Simulation summary

[hybrid DFT (HSE06)] rhombohedral In2Ti3 (R-3m), (10-11) surface plane, t_film = 7.8 Å: density of states within about 0.2 eV of the Fermi level = 0.413 states/eV per atom, spin polarisation near the Fermi level = -13.76 %, largest spin moment on one atom = 1.283 μB
[r2SCAN+SOC] orthorhombic WTi5Ge2Si2 (Cmmm), (010) surface plane, t_film = 4.4 Å: density of states within about 0.2 eV of the Fermi level = 0.643 states/eV per atom
[DFT (r2SCAN)] tetragonal CuAgHf2 (P4mm), (110) surface plane, t_film = 11.7 Å: density of states within about 0.2 eV of the Fermi level = 0.580 states/eV per atom
[hybrid DFT (HSE06)] trigonal Al2AgCo (P-3m1), (11-20) surface plane, t_film = 8.5 Å: density of states within about 0.2 eV of the Fermi level = 0.255 states/eV per atom, spin polarisation near the Fermi level = 10.94 %, largest spin moment on one atom = 1.769 μB
[r2SCAN+SOC] tetragonal SnCu2LaSb (P4/nmm): density of states within about 0.2 eV of the Fermi level = 0.110 states/eV per atom
[r2SCAN+D3(BJ)+SOC] monoclinic ReMo4S8Se2 (Cm), 2D sheet, 2L (remark: doubtful: the average over energy may be far from the value at the Fermi level itself, and can even change the other way): density of states within about 0.2 eV of the Fermi level = 0.465 states/eV per atom
[PBEsol+SOC] cubic AlRuVTa (F-43m): density of states within about 0.2 eV of the Fermi level = 0.360 states/eV per atom, largest spin moment on one atom = 2.082 μB, largest orbital moment on one atom, in size = 0.052 μB
[DFT (r2SCAN)] orthorhombic Ir2Mo (Cmcm): density of states within about 0.2 eV of the Fermi level = 0.626 states/eV per atom
[DFT (PBEsol)] PdGa3 (Cmcm), (100) surface, 5.1 Å film (remark: doubtful): density of states within about 0.2 eV of the Fermi level = 0.417 states/eV per atom
[MGGAC] Heusler AlPd2Hf (Fm-3m), (110) surface plane, t_film = 6.7 Å: density of states within about 0.2 eV of the Fermi level = 0.431 states/eV per atom
[hybrid DFT (HSE06)] hexagonal AlIrTh (P-62m), (10-10) surface plane, t_film = 12.3 Å: density of states within about 0.2 eV of the Fermi level = 0.547 states/eV per atom
[HISS] rhombohedral Al3CuNi (R3m), (11-20) surface plane, t_film = 4.2 Å (remark: doubtful): density of states within about 0.2 eV of the Fermi level = 0.463 states/eV per atom